Calculations on AlB2-type TaB2 (P6/mmm) (+3.6% uniaxial strain along [11-20]) with DFT-LDA yield a density of states N(E) averaged over approximately E$_F$ ± 0.2 eV of 0.332 states/eV per atom and a Fermi velocity averaged over the Fermi surface of 8.584 10⁵ m/s. Calculations on CoZn (Pmmn) with HSE06 hybrid DFT (remark: doubtful: it relaxed to a cell whose proportions differ from the given one's by over 8%) yield a computed bandgap energy of 0.00 eV.